According to DFT-r2SCAN, As migration along the fcc Ir Σ11 (113)[1-10] symmetric tilt GB (remark: this method missed its lab check; may depend on the cell's width) has a vacancy-mediated migration barrier of substitutional As on Ir sites along [33-2], as an As–vacancy pair of 2.50 eV.